{"compound": "SrAg2S2", "space_group": "I41/amd, No. 141", "system": "-2% uniaxial strain along [110]", "method": "DFT-HSE06", "computed minimum direct band gap [eV]": 2.955, "energy difference ΔE with respect to the unstrained lattice [meV atom⁻¹]": 1.059, "σ_uniaxial (tensile > 0) [GPa]": -0.702}
{"compound": "defect chalcopyrite zinc aluminum selenide", "method": "DD-r2SCANH", "computed minimum direct band gap [eV]": 3.761, "experiment": "band gap 3.68 eV (single crystal, 10 K, direct, from A exciton series limit, E||c, excitonic reflection spectra)"}
{"compound": "LiAg4Cl5", "space_group": "I4/m, No. 87", "method": "DFT-HSE06", "computed minimum direct band gap [eV]": 3.523, "orientationally averaged effective hole mass (harmonic average) [m0]": 1.093}
{"compound": "LiAg2BiCl6", "space_group": "R3", "method": "CAM-B3LYP", "computed minimum direct band gap [eV]": 7.327}